Calculations on CrMo2Ir6Zn3 (Cmmm) with r²SCAN yield a DOS within ~0.4 eV of EF of 0.535 states/eV per atom, a maximum zone-centre phonon frequency ω_max of the modelled cell of 261.8 cm-1 and an E_mix (ref. MoIr2Zn and CrIr2Zn, both P4/mmm) of 6.971 meV atom⁻¹.
Calculations on Sb2Ga3BP6 (Pmm2) with r2SCAN+D4 yield a DOS within ~0.4 eV of EF of 0.127 states/eV per atom.
Calculations on KGaGe (P63/mmc) with GGA-PBEsol (remark: without LO-TO splitting) yield a highest Γ-point phonon frequency of 271 cm-1.
With HSE, we obtain for BaLuPd2P2 (P-3m1) a computed band-gap energy of 0.0 eV.
With r²SCAN, we obtain for Mg2Cd2ZnS5 (Cm) a Cd–neighbour distance averaged over the 4 closest atoms of 2.538 angstrom.
Calculations on Rh2In3 (P-3m1) (at 16 GPa) with HSE yield a DOS within ~0.2 eV of EF of 0.473 states/eV per atom.
Calculations on Ca3Hf2PbO9 (P-3m1) with HSE yield a computed band-gap energy of 4.6 eV.
Calculations on BaPO3 (R3m) with HSE yield a computed Eg (direct) of 2.319 eV.